First-principles data

Compound, Symmetry, Method, High-frequency dielectric constant ε∞ (r2SCAN)
Ga2SiTe, No. 122, r²SCAN, 12.21
Mg2Ge2As3P, No. 5, r²SCAN, 9.58
CsLiCdTe2, No. 119, r²SCAN, 5.37
K2NdP5O15, Cc, r²SCAN, 2.50
Ga2GeSe, No. 122, r²SCAN, 12.14
CuZn2AlS4, No. 121, r²SCAN, 5.73
KTbSe4, No. 125, r²SCAN, 6.53
CaHgO2, R-3m, r²SCAN, 3.92